| crystal | symmetry | method | result | expt. |
|---|---|---|---|---|
| GaMg2BiS5 | P3m1, trigonal | r²SCAN | density 4.14 g/cm3; ΔE vs. competing phases 37 meV atom⁻¹; cohesive energy (E_coh) 3.65 eV per atom | - |
| 2H-PbI2 | P-3m1 | vdW-DF-cx | density 6.13 g/cm3; ΔE vs. competing phases -610 meV atom⁻¹ | density = 6160 kg/m³ (hexagonal, 298 K) |
| TlSrPbTaO6 | P21 | r²SCAN | density 9.13 g/cm3; ΔE vs. competing phases 48 meV atom⁻¹; cohesive energy (E_coh) 5.40 eV per atom | - |
| NaB3O5 | P21 | r²SCAN+rVV10 | density 2.72 g/cm3; ΔE vs. competing phases 88 meV atom⁻¹; cohesive energy (E_coh) 6.30 eV per atom | (Na2O)0.25(B2O3)0.75 (alloy, amorphous): density = 2.266 g/cm³ (annealed glass, batch composition, Archimedes in kerosene) |
| V2NaBr6 | Fdd2, orthorhombic | r²SCAN+U | density 3.90 g/cm3 | - |
| VBa3K3As4 | P63mc, hexagonal | r²SCAN | density 3.87 g/cm3; ΔE vs. competing phases 12 meV atom⁻¹; cohesive energy (E_coh) 3.20 eV per atom | - |
| MoSi2N4 | P63/mmc, hexagonal | r²SCAN | density 4.73 g/cm3; ΔE vs. competing phases -58 meV atom⁻¹; cohesive energy (E_coh) 5.97 eV per atom | - |
| RbSCN | Pbcm, orthorhombic | r²SCAN | density 2.54 g/cm3; ΔE vs. competing phases 16 meV atom⁻¹; cohesive energy (E_coh) 4.56 eV per atom | - |